First-principles data

a Si vacancy with added 2 H near the interface of nitrided SiO2 on 4H-SiC(11-20), 2.2 Å into the 4H-SiC from interface 1; HISS (remark: one site in one model; a metastable level in HSE06; the defect moves or rebonds away from this site; includes a wider rearrangement of the stack; the same calculation in HSE06 missed its lab check); transition level above valence band of 4H-SiC (+2/+1): 0.81 eV